DFT results

compound & space group & system & functional & remark & result \\
\hline
Y2Ni6AlTl3 & C2/m, monoclinic & under biaxial strain of +2% in the (100) plane & PET-OMat-S (machine-learned potential) & - & ΔE vs. the undeformed cell 5.237 meV/atom; mean in-plane stress σ∥ (positive = tensile) 2.269 GPa \\
B1 yttrium nitride & - & +3.38% [001]/[110] shear strain & r²SCAN & - & ΔE vs. the undeformed cell 6.878 meV/atom; shear stress τ 4.445 GPa \\
In3PAsSb & Pm, monoclinic & under biaxial strain of +1% in the (001) plane & r²SCAN & - & ΔE vs. the undeformed cell 2.057 meV/atom; mean in-plane stress σ∥ (positive = tensile) 1.113 GPa \\
M'-yttrium tantalate & P2/c, monoclinic & +1.2% [010]/[001] shear strain & PET-OMAD-S+D3(BJ) (machine-learned potential) & - & ΔE vs. the undeformed cell 0.326 meV/atom; shear stress τ 0.736 GPa \\
Mg2Ge2P3As & Pm, monoclinic & uniaxial [001] strain of -2% & r2SCAN0 & - & ΔE vs. the undeformed cell 2.467 meV/atom; axial stress under uniaxial loading (tensile positive) -1.761 GPa \\
Cd4S2SeTe & P3m1, trigonal & uniaxial [0001] strain of -1% & Stillinger-Weber (force field) & - & ΔE vs. the undeformed cell 0.749 meV/atom; axial stress under uniaxial loading (tensile positive) -0.873 GPa \\
Cu6InSn & P-6m2 & +1.5% biaxial strain in the (0001) plane, other dimensions held & PET-OMat-S (machine-learned potential) & - & ΔE vs. the undeformed cell 4.276 meV/atom; mean in-plane stress σ∥ (positive = tensile) 3.116 GPa \\
Sc4TiCd5 & P4/mmm & -1% biaxial strain in the (110) plane & r²SCAN & doubtful & ΔE vs. the undeformed cell 2.249 meV/atom; mean in-plane stress σ∥ (positive = tensile) -1.776 GPa \\
Ge2SnTe4 & C2/m, monoclinic & under biaxial strain of -1.6% in the (001) plane & PET-MAD-S 1.6 (machine-learned potential) & - & ΔE vs. the undeformed cell 2.648 meV/atom; mean in-plane stress σ∥ (positive = tensile) -0.869 GPa \\
TiAlO3 & Pnma & -1.5% uniaxial strain along [010] & SevenNet-0 (machine-learned potential) & - & ΔE vs. the undeformed cell 1.002 meV/atom; axial stress under uniaxial loading (tensile positive) -2.304 GPa \\
RbFeGaF6 & P312, trigonal & +2.4% [0001]/[1-100] shear strain & MACE-MPA-0 (machine-learned potential) & - & ΔE vs. the undeformed cell 0.359 meV/atom; shear stress τ 0.272 GPa \\
NiTiO3 (nickel titanate) & R32, rhombohedral & -4.5% biaxial (0001) strain at constant perpendicular cell length & rigid-ion Morse (force field) & not the ground state & ΔE vs. the undeformed cell 70.02 meV/atom; mean in-plane stress σ∥ (positive = tensile) -27.11 GPa \\
NbNi3 & Pmmn & -3% uniaxial strain along [100] & PET-OMAD-S (machine-learned potential) & - & ΔE vs. the undeformed cell 9.762 meV/atom; axial stress under uniaxial loading (tensile positive) -8.892 GPa \\
Cd4Hg2SeSTe4 & C222, orthorhombic & under biaxial strain of +1% in the (001) plane & Stillinger-Weber (force field) & - & ΔE vs. the undeformed cell 1.321 meV/atom; mean in-plane stress σ∥ (positive = tensile) 0.674 GPa \\
CaPdBN & P4/nmm, tetragonal & +3% biaxial (110) strain at constant perpendicular cell length & rMS-RPBEl & doubtful & ΔE vs. the undeformed cell 21.39 meV/atom \\
NiSbSn & R-3m & -1% biaxial strain in the (0001) plane & PET-OMAD-S (machine-learned potential) & - & ΔE vs. the undeformed cell 0.848 meV/atom; mean in-plane stress σ∥ (positive = tensile) -0.691 GPa \\